DFT results

Q: What does r2SCAN, against HSE06's band edges give for a native nitrogen interstitial (Nᵢ) in CeNBr (space group P4/nmm, tetragonal) (remark: relaxed again to a c axis 13% longer than its try's)?
A: The donor depth below Ec is 1.06 eV, the acceptor energy level EA measured from the top of the valence band is 1.47 eV and the deepest defect level measured from the nearest band edge is 1.23 eV.

Task: estimate the DFT-HSE06 result for AgBiS (space group Pnma, orthorhombic).
Answer: calculated band gap 0.56 eV

Task: estimate the DFT-r2SCAN result for a neutral Se vacancy in AgGaSnSe4 (space group I-4) (Se-rich).
Answer: E_form 1.85 eV

Task: estimate the DFT-r2SCAN result for Sr₂GdOsO₆ (space group C2/m, monoclinic).
Answer: net magnetic moment μ 0.00 μB/atom

Q: What does DFT-r2SCAN give for the (100) β-Mn-type Mo₃Re₂C surface?
A: The surface energy γ is 2.82 J m-2.

Task: estimate the DFT-r2SCAN result for Pd₂AgBi (space group Fm3̄m, cubic).
Answer: enthalpy of formation -0.19 eV/atom

Task: estimate the r2SCAN+rVV10 result for FeB₁₂S₁₁O₅₄ (space group P1, triclinic).
Answer: ρ_calc 2.84 g cm⁻³, E_hull (compound itself excluded from the hull) 40 meV/atom and cohesive energy 5.18 eV/atom

Q: What does DFT-r2SCAN give for WTc2Ru5 (space group Amm2)?
A: The enthalpy of formation is -0.05 eV/atom.

Task: estimate the r2SCAN+U result for Cu5O2(PO4)2 (space group P-1).
Answer: rigidity modulus 41 GPa and modulus of elasticity 105 GPa

Q: What does RPBE give for the (102) facet of tetragonal chalcocite (Cu₂S)?
A: The Ead of C using RPBE is 3.83 eV.

Q: What does DFT-r2SCAN give for the (010) surface of TbMgNi (space group Cmcm) (no spin)?
A: The electron work function is 3.53 eV.

Q: What does DFT-r2SCAN give for the (11-22) surface of Hf3Pd3Al2 (space group P63/mcm)?
A: The surface energy γ is 1.93 J m-2.

Q: What does DFT-r2SCAN give for Zr₅Pb₂C₃ (space group R3̄m, rhombohedral)?
A: The incompressibility is 139 GPa.

Q: What does DFT-HSE06 give for Li₂SrSiO₄ (space group P3₁21, trigonal)?
A: The calculated minimum direct energy gap is 6.69 eV, the calculated band gap including spin-orbit coupling is 6.48 eV, the ρ_calc is 3.56 g cm⁻³ and the E_hull (compound itself excluded from the hull) is -23 meV/atom.

Q: What does r2SCAN+rVV10 give for PdTe4 (space group Pmna)?
A: The enthalpy of formation is -0.14 eV/atom.

Q: What does DFT-r2SCAN give for the (301) filled skutterudite BaRu₄Sb₁₂ surface?
A: The surface energy γ is 1.05 J m-2.

Q: What does DFT-r2SCAN give for the (110) surface of NiGaGe (space group F-43m) (no spin)?
A: The surface energy γ is 1.23 J m-2.

Task: estimate the r2SCAN+rVV10 result for a neutral vacancy on the copper sublattice (V_Cu) in NdCu₄Ag (space group F4̄3m, cubic) (Cu-rich).
Answer: E_form 1.01 eV

Task: estimate the DFT-HSE06 result for KCuIn₂Se₄ (space group Cmcm, orthorhombic).
Answer: calculated band gap 0.00 eV

Task: estimate the learned potential, on a structure that it relaxed and DFT didn't result for the (001) surface of ErMn2Si2 (space group I4/mmm) (slab: large).
Answer: MLIP adsorption energy of N (MLIP-relaxed structure, no DFT relaxation) -1.80 eV, MLIP adsorption energy of O (MLIP-relaxed structure, no DFT relaxation) -1.93 eV and MLIP-predicted adsorption energy difference (N minus O) at the MLIP-optimized geometry without DFT reoptimization 0.123 eV

Task: estimate the DFT-r2SCAN result for NaAg₇Cr₈Zr₈S₃₂ (space group Fmm2, orthorhombic).
Answer: largest local moment 2.79 μ_B, saturation magnetization 0.00 T and lowest energy among non-FM spin configurations, referenced to FM -8 meV per magnetic atom

Q: What does band alignment (HSE06, as a correction to r2SCAN) give for the (102̄) U₂V₂O₁₁ surface (space group P2₁/c, monoclinic) (remark: about 1.0 eV more on a face of like energy)?
A: The HSE06 hole injection barrier from GaN is 2.22 eV.

Task: estimate the r2SCAN+U result for Li₂FeScO₄ (space group I4̄m2, tetragonal).
Answer: rigidity modulus 88 GPa and modulus of elasticity 216 GPa

Q: What does DFT-r2SCAN give for the (111) surface of La2Cu2Ag (space group Cmmm)?
A: The surface energy γ is 0.95 J m-2.

Q: What does DFT-r2SCAN give for RbPt₄Ga₄ (space group I4/m, tetragonal)?
A: The ρ_calc is 10.49 g cm⁻³, the E_hull (compound itself excluded from the hull) is 71 meV/atom, the cohesive energy is 4.43 eV/atom and the DOS at EF is 0.40 per eV per atom.

Q: What does DFT-r2SCAN give for the (202̄1) AcAu₄Zn₆ surface (space group P6̄m2, hexagonal)?
A: The surface energy γ is 0.96 J m-2.

Q: What does RPBE give for the (001) MoSi2-type Ti₂Pd surface?
A: The Ead of C using RPBE is 0.212 eV, the *CH₃ adsorption energy ΔE from RPBE is 0.65 eV and the E_ads(C) − E_ads(CH₃) (RPBE) is -0.44 eV.

Task: estimate the DFT-r2SCAN result for the (110) Au₂ZnAl surface (space group P4mm, tetragonal).
Answer: electron work function 4.76 eV

Task: estimate the DFT-r2SCAN result for Sc₁₁Ga₂₀MoO₄₈ (space group F222, orthorhombic).
Answer: incompressibility 183 GPa

Q: What does TASK give for Al₄C₂SeS (space group I4̄, tetragonal)?
A: The calculated smallest vertical gap minus fundamental gap at the TASK level is 0.00 eV.

Q: What does DFT-r2SCAN give for the (311̄) Ba₂Cu₂HfS₅ surface (space group C2/m, monoclinic)?
A: The E_vac − E_VBM is 3.81 eV.

Q: What does DD-RSH-CAM with spin-orbit coupling give for Zr₃SnO₈ (space group P4̄3m, cubic)?
A: The calculated band gap is 6.69 eV.